RhNiAl2 (P4/mmm), Ge substituting for Al (site 1 of 2), 1 in 12; DFT (r2SCAN); density of states within about 0.4 eV of the Fermi energy: 0.477 states/eV per atom